Calculated properties

Within DFT-PBE, a sheet of HfSnSe2Te2 is found to have a WF of 5.48 eV.

Within DFT-PBEsol, Sn8CuAu(010) surface in C222, No. 21 (film 11.6 angstroms in thickness) is found to have a WF of 4.08 eV.

Within revPBE, indium metal(0001) surface in P6_3/mmc, No. 194 (film 5.5 angstroms in thickness) is found to have a WF of 3.82 eV. In the lab, In (I4/mmm) shows a work function of 4.2 eV.

The neutral Bi(Te) defect (6-fold site) in a sheet of bismuth(III) telluride (35 atoms/cell) was studied in DFT-PBEsol, where its WF equals 5.22 eV.

A 2D slab of nickel monoxide was studied in DFT-PBE, where its WF equals 4.91 eV.

Within DFT (LDA), a 2D slab of FeCr2InO4Cl4 (remark: not the ground state; doubtful) is found to have a WF of 6.27 eV.

Within DFT-PBE, the (10-10) surface of WSiC2 in P63mc (13.4 Å film) is found to have a WF of 4.38 eV.

Co2Ir(100) surface in Immm, No. 71 (film 3.9 angstroms in thickness) was studied in revPBE (remark: doubtful), where its WF equals 4.52 eV.

A (010) surface slab of calcium diantimonide (t ≈ 9 Å, outermost Ca atoms replaced with Ba) was studied in DFT-PBE, where its WF equals 2.82 eV.

Within DFT-PBEsol, dinickel boride(101) surface in I4/mcm, No. 140 (film 4.8 angstroms in thickness) is found to have a WF of 5.07 eV.

Within DFT (r2SCAN), ordered W0.8Mo0.2(010) surface in Fmmm, No. 69 (film 6.7 angstroms in thickness) is found to have a WF of 4.88 eV.

Within DFT-PBE, tetragonal molybdenum monoboride(110) surface (film 5.5 angstroms in thickness) is found to have a WF of 4.70 eV.

Within vdW-DF-cx, a (110) surface slab of Hg2K (t ≈ 11 Å, outermost Hg atoms replaced with In) is found to have a WF of 3.20 eV.

Within AM05, the (11-20) surface of MoN in P63/mmc (7.2 Å film) is found to have a WF of 3.93 eV. When MoN (phase not stated) is measured, the work function is 5.33 eV (capacitor top electrode material).

Within DFT (LDA), a 2D slab of Sn2VSSe5 in Cm, No. 8 (N = 2 layers) (remark: doubtful) is found to have a WF of 5.92 eV.

pyrite-type platinum diphosphide(001) surface (film 8.5 angstroms in thickness) was studied in RPBE, where its WF equals 5.11 eV.

chromium monoboride(001) surface in Cmcm, No. 63 (film 7.2 angstroms in thickness) was studied in rev-vdW-DF2, where its WF equals 5.00 eV. As measured, CrB (Cmcm) has a work function of 3.03 eV (298 K).

PbBaSO6(110) surface in F-43m, No. 216 (film 5.9 angstroms in thickness) was studied in DFT-PBEsol (remark: doubtful: the cells may differ in a second way, such as a distortion that only some of them made, so their differences needn't come from the stated change), where its WF equals 3.75 eV.

The (10-10) surface of delta′-NbN in P63/mmc (10.3 Å film) was studied in optB88-vdW, where its WF equals 3.77 eV. When NbN (phase not stated) is measured, the work function is 3.92 eV.

Within DFT (LDA), the (101) surface of ThCr2Si2-type BaRh2As2 in I4/mmm (3.8 Å film) is found to have a WF of 4.32 eV.

A sheet of GeBi2Te4 in R3m (2 layers) was studied in rev-vdW-DF2 (remark: doubtful), where its WF equals 5.44 eV.

tantalum tetratelluride(110) surface in P4/mcc, No. 124 (film 9.2 angstroms in thickness) was studied in DFT-PBEsol, where its WF equals 4.09 eV.

Within DFT-PBEsol, NbTa2C3(10-10) surface in P-3m1, No. 164 (film 8.2 angstroms in thickness) is found to have a WF of 4.28 eV.

Within DFT-PBEsol, CuAl2(10-10) surface in P-3m1, No. 164 (film 5.0 angstroms in thickness) is found to have a WF of 4.20 eV.